Computed values

According to r2SCAN+rVV10 shifted to the HSE06 gap, ordered Ba$_{0.8}$Sr$_{0.2}$Br$_{2}$ (space group I4/m, tetragonal) has a refractive index in the long-wavelength limit of 1.79, an ε$_{inf}$ of 3.19, a refractive index at a wavelength of 589 nm of 1.82, an optical birefringence (λ → ∞) of 0.001, a birefringence at 589 nm of 0.001 and an Abbe no. of 36.

At the r2SCAN+rVV10 shifted to the HSE06 gap level, (NH$_{4}$)$_{4}$HgBr$_{6}$ (space group P4/mnc, tetragonal) shows a refractive index in the long-wavelength limit of 1.83, an ε$_{inf}$ of 3.35, a refractive index at a wavelength of 589 nm of 1.88, an optical birefringence (λ → ∞) of 0.098, a birefringence at 589 nm of 0.112 and an Abbe no. of 21.

According to r2SCAN shifted to the HSE06 gap + spin-orbit coupling, C$_{6}$H$_{16}$I$_{4}$N$_{2}$Pb (space group P2$_{1}$/c, monoclinic) has a refractive index in the long-wavelength limit of 2.02, an ε$_{inf}$ of 4.08, a refractive index at a wavelength of 589 nm of 2.18, an optical birefringence (λ → ∞) of 0.090, a birefringence at 589 nm of 0.117 and a photon energy at which the direct absorption coefficient reaches 1 μm⁻¹ of 2.02 eV.

According to r2SCAN+rVV10 shifted to the HSE06 gap, C$_{8}$H$_{12}$N$_{8}$O$_{5}$ (space group P$\bar{1}$, triclinic) has a refractive index in the long-wavelength limit of 1.76, an ε$_{inf}$ of 3.09, a refractive index at a wavelength of 589 nm of 1.80, an optical birefringence (λ → ∞) of 0.461, a birefringence at 589 nm of 0.512 and an Abbe no. of 24.